Computed values

intermetallic FeCo₄Ni₈ (space group C2/m), pressurized to 8 GPa
functional: HSE12
density of states within about 0.4 eV of the Fermi level: 0.283 states/eV per atom
spin polarisation near the Fermi level: -33.00 %
largest spin moment on one atom: 3.356 μB

intermetallic ZnAl₅ (space group Cmmm)
functional: PBEsol+D3(BJ)
calculated band gap: 0.0 eV

tin hafnium oxide SnHfO₄ (space group Cc)
functional: r2SCAN
mean electron effective mass: 0.92 electron masses

LaOs2Hg2C (space group P4/mmm)
functional: r²SCAN+SOC
density of states within about 0.2 eV of the Fermi level: 0.563 states/eV per atom

Al₂Ga₅As₅Sb₂ (space group R3m)
functional: r2SCAN
lattice constant a: 4.110 Å
lattice constant c: 70.52 Å
density: 4.929 g/cm³
mean distance to the nearest neighbour: 2.481 Å
shortest distance from Sb to its first shell of neighbours: 2.572 Å
longest distance from Sb to its first shell of neighbours: 2.647 Å

TlIF₆ (space group R3̄m), lattice parameters set to CsIF₆ values
functional: HSEsol
calculated band gap: 4.8 eV

intermetallic Pt₃AgCu₄ (space group Pmm2), -2% [010] uniaxial strain
functional: BEEF-vdW
density of states within about 0.2 eV of the Fermi level: 0.467 states/eV per atom

Ga2AlB2As5 (space group Cm), Cm order with 50% unlike pairs
functional: MACE-MPA-0 (machine-learned potential)
formation energy: -0.1 eV per atom

AlRbSe₂O₈ (space group P3̄m1), pressurized to 8 GPa
functional: PBEsol
remark: doubtful
hole mass (harmonic mean over directions): 2.626 m_e

boron nitride (space group P6̄m2), +1% [11̄00] uniaxial strain
functional: rev-vdW-DF2
remark: doubtful
mean electron effective mass: 0.79 electron masses

intermetallic Fr₃RbCu₄ (space group Pmmm), +0.5% biaxial strain parallel to (001)
functional: r²SCAN0
volume: 43 Å³ per atom

C₅H₃I₂N (space group Fmm2), -0.75% [100] uniaxial strain
functional: DD-RSH-CAM
calculated smallest direct gap: 5.878 eV

intermetallic MgY₂Ag (space group P4mm)
functional: rSCAN
remark: doubtful: it includes the strain energy of another functional's geometry
formation energy: -0.1 eV per atom

strontium chromium iron oxide Sr₄CrFeO₆ (space group C2/m)
functional: MACE-MPA-0 (machine-learned potential)
volume: 16 Å³ per atom

rubidium silver hafnium telluride Rb₂Ag₂HfTe₄ (space group C2/m), +2% biaxial strain parallel to (001)
functional: HSE06
calculated smallest direct gap: 0.582 eV

magnesium lead zinc selenide MgPbZn₂Se₄ (space group I4̄2m)
functional: PBEsol
volume: 27 Å³ per atom

Mg2Sn2P3Sb (space group C2)
functional: MACE-MPA-0 (machine-learned potential)
lowest optical phonon at the zone centre (negative if imaginary): 66.70 cm⁻¹

Bi₃O₄I (space group P4/mmm)
functional: r2SCAN
hole mass (harmonic mean over directions): 2.209 m_e
shear modulus (Hill average): 35.45 GPa
Young's modulus (Hill average): 90.48 GPa
elastic constant C11: 147.2 GPa
elastic constant C12: 77.04 GPa

intermetallic Pd₂Cu₁₃ (space group P1̄), +3% biaxial strain parallel to (001)
functional: r2SCAN
volume: 12 Å³ per atom

palladium platinum mercury oxide Pd₂PtHg₂O₈ (space group C2/m)
functional: MACE-MPA-0 (machine-learned potential)
volume: 14 Å³ per atom

Ga4TeSe3 (space group P63mc)
functional: r²SCAN+D4
hole mass (harmonic mean over directions): 0.233 m_e

Ge₇Si₄C₃ (space group R3m), +1.6% biaxial strain parallel to (0001)
functional: r2SCAN
density of states within about 0.4 eV of the Fermi level: 0.065 states/eV per atom
energy relative to the unstrained cell: 5.839 meV/atom
mean in-plane stress, positive in tension: 3.426 GPa

Cu₃Te₆BrCl₂ (space group P1)
functional: PBEsol
density of states within about 0.4 eV of the Fermi level: 0.276 states/eV per atom

TaHf2Cr4Mo (space group Pmmm)
functional: HSE06
volume: 15 Å³ per atom

intermetallic Sc₃Au₂Ag (space group P4/mmm)
functional: r²SCAN+rVV10
formation energy: -0.7 eV per atom

intermetallic RuCoCuAl (space group P4mm), +4.5% shear, axes [001] and [110]
functional: PBEsol+DMFT
largest lasting moment of a d shell in the paramagnet: 0.490 μB
largest instantaneous moment of a d shell: 1.497 μB
mass enhancement of the quasiparticles: 1.584

MgAg₂C₂O₆ (space group R3̄), lattice parameters set to Na₂MgC₂O₆ values
functional: LDA
calculated band gap: 1.3 eV

niobium palladium platinum silicide Nb₄Pd₃PtSi₈ (space group I4̄2m)
functional: PET-OMat-S (machine-learned potential)
shear modulus (Hill average): 66.47 GPa
Young's modulus (Hill average): 174.7 GPa
elastic constant C11: 335.0 GPa
elastic constant C12: 77.46 GPa
elastic constant C13: 98.41 GPa
elastic constant C33: 212.8 GPa

Fe3NiN4 (space group P-43m)
functional: HSE06
remark: doubtful: it includes the strain energy of another functional's geometry
formation energy: 0.5 eV per atom

rubidium magnesium bismuth chloride RbMgBiCl₆ (space group P312)
functional: r²SCAN0
onset of strong absorption (10 per μm): 6.063 eV
reflectance at 589 nm: 7.090 %
refractive index at 589 nm: 1.726
extinction coefficient at 589 nm: 0.000
refractive index at 193 nm: 2.464
extinction coefficient at 193 nm: 0.771

magnesium cadmium mercury telluride MgCd₂Hg₂Te₅ (space group Imm2), +4.5% biaxial strain parallel to (001)
functional: PET-OMat-S (machine-learned potential)
volume: 37 Å³ per atom

intermetallic MgRuIn (space group Amm2), -2.4% biaxial strain parallel to (001)
functional: PET-MAD-S 1.6 (machine-learned potential)
volume: 17 Å³ per atom